compound & space group & functional & result \\
\hline
CrV$_4$CN$_4$ & Amm2 & r²SCAN & mass density 6.37 g/cm3; energy above the convex hull of competing phases 58 meV/atom; crystal binding energy relative to isolated atoms 5.94 eV per atom; density of states at the Fermi energy 0.15 per eV per atom \\
RbH4Cl5 & I-4 & r²SCAN & mass density 1.88 g/cm3; energy above the convex hull of competing phases 14 meV/atom; crystal binding energy relative to isolated atoms 2.58 eV per atom \\
K4BaP2Se & I4/mcm & r²SCAN & mass density 2.85 g/cm3; energy above the convex hull of competing phases 72 meV/atom; crystal binding energy relative to isolated atoms 2.74 eV per atom \\
BaAlSi & P213 & r²SCAN & mass density 3.79 g/cm3; energy above the convex hull of competing phases 98 meV/atom; crystal binding energy relative to isolated atoms 3.80 eV per atom; density of states at the Fermi energy 0.18 per eV per atom \\